DFT results

Compound	Case	Theory	Remark	Segregation energy relative to an interstitial site in bulk Mo (negative = favorable segregation) [eV]
C at the Σ17 (530)[001] symmetric tilt grain boundary in bcc Mo	substituting on the most compressed Mo site, one solute atom per 0.87 nm²	r2SCAN	this method missed its lab check	-0.52